Calculated properties

hexagonal Pd<sub>2</sub>IrLi<sub>3</sub> in P-6m2 | DFT-PBEsol | bulk resistivity at room temperature: 5 μΩ·cm
tetragonal Al<sub>2</sub>CuNiSi<sub>2</sub> in P-4m2 | DFT-PBEsol | bulk resistivity at room temperature: 5 μΩ·cm